Simulation summary

Within r2SCAN meta-GGA, SrEuCd₂Pb₂ (#156) is found to have a shortest Cd–Pb distance of 3.00 Å, a shortest Eu–Cd distance of 3.32 Å and a shortest Sr–Cd distance of 3.36 Å.
Hg₂SICl (#12) was studied in r2SCAN+rVV10, where its shortest Hg–S distance equals 2.35 Å, its shortest Hg–Cl distance equals 2.37 Å and its shortest Hg–I distance equals 2.77 Å.